Computed values

CsCl-type AlPd, +0.8% [110] uniaxial strain by PET-OMAD-S (machine-learned potential) -> energy relative to the unstrained cell 0.398 meV/atom, uniaxial stress, positive in tension 1.165 GPa
beta-silicon carbide, +1.2% [001] uniaxial strain by GFN1-xTB (tight binding) -> energy relative to the unstrained cell 1.243 meV/atom, uniaxial stress, positive in tension 2.956 GPa
GeScSb$_3$S$_7$ (P3m1, no. 156), ε = -3% along [0001], all other strain components zero by r²SCAN+rVV10 -> energy relative to the unstrained cell 3.422 meV/atom, uniaxial stress, positive in tension -1.731 GPa
YFe2 (P63/mmc), +1.5% biaxial strain in the (0001) plane by SevenNet-l3i5 (machine-learned potential) -> energy relative to the unstrained cell 3.018 meV/atom, mean in-plane stress, positive in tension 1.986 GPa
MgCd$_3$Hg$_3$Te$_7$ (R3m, no. 160), +2% (0001) biaxial strain, out-of-plane dimension fixed by PBEsol -> energy relative to the unstrained cell 7.429 meV/atom, mean in-plane stress, positive in tension 1.741 GPa
NiCu (C2/m, no. 12), +2.4% [001]/[010] shear strain by EAM (force field) -> energy relative to the unstrained cell 1.617 meV/atom, shear stress 1.878 GPa
In2GaAs3 (I-4m2), +2.4% biaxial strain in the (001) plane, other dimensions held by PET-OMat-S (machine-learned potential) -> energy relative to the unstrained cell 10.74 meV/atom, mean in-plane stress, positive in tension 2.433 GPa
MnGa$_4$ (Im-3m, no. 229), +3.6% biaxial strain parallel to (001) by PET-OMat-S (machine-learned potential) -> energy relative to the unstrained cell 20.83 meV/atom, mean in-plane stress, positive in tension 4.995 GPa